Computed values

formula  symmetry  case  method  remark  result
Pd5CuSe8  I-4m2  neutral Pd vacancy (6-fold site), 28-atom cell  BEEF-vdW  -  N(E) within ~0.4 eV of EF 0.571 states/eV per atom
Li2PdSb (lithium palladium antimonide)  F-43m  neutral Li on the Sb site, 32-atom cell  r2SCAN+D3(BJ)  -  N(E) within ~0.4 eV of EF 0.294 states/eV per atom
Nb3Au  Pm-3n  neutral Au vacancy, 32-atom cell  r2SCAN  doubtful: the average over energy may be far from the value at the Fermi level itself, and can even change the other way  N(E) within ~0.4 eV of EF 1.118 states/eV per atom
Heusler MnCo2Ge  -  As dopant on a Co site, 25% As  r2SCAN+rVV10  -  N(E) within ~0.4 eV of EF 0.551 states/eV per atom; spin polarisation near the Fermi level -25.46 %; net spin magnetic moment per cell 9.886 μB; largest on-site spin moment 3.635 μB
Mg2TiIr5B2  P4/mbm  Nb substituting for Ti, 1 in 4  HSE06  -  N(E) within ~0.4 eV of EF 0.146 states/eV per atom
Mg2TiIn3S8 (magnesium titanium indium sulfide)  R-3m  Al dopant on a Mg site, 1 in 4  PBEsol  -  N(E) within ~0.4 eV of EF 0.285 states/eV per atom; spin polarisation near the Fermi level 61.21 %; net spin magnetic moment per cell 2.679 μB; largest on-site spin moment 0.929 μB
Cu7BiO12  Im-3  neutral Cu vacancy (6-fold site), 40-atom cell  HSE06  -  N(E) within ~0.4 eV of EF 0.176 states/eV per atom
Ta6RhPt5  Immm  neutral Pt-on-Ta antisite (next to 6 Pt, 2 Rh and 4 Ta), 36-atom cell  HSE06  -  N(E) within ~0.4 eV of EF 0.450 states/eV per atom